Computed values

α-cristobalite SiO2(101) slab with single (Q3) silanols at a coverage of 4.9 nm⁻², surface O atom (bonded to Si, and to Hf of the adsorbate; 0.3 Å below the adsorbate-free surface's top heavy atom) beside the adsorbed product of the step O-HfCl3* + glycol → O-HfCl2(OCH2CH2OH)* + HCl (earlier: HfCl4 binds at O-H and loses Cl as HCl), adsorbed at a surface density of 0.61 × 10¹⁴ per cm² / PBEsol ΔSCF on r2SCAN+rVV10 geometries (remark: its lab check passed, but had no case like this; the product may have lower forms) / EB(O 1s) (adsorbate-free surface E_vac = 0, calibrated to one experimental line) 537.07 eV / binding energy offset of the oxygen 1s photoemission peak from the substrate's own peak -0.87 eV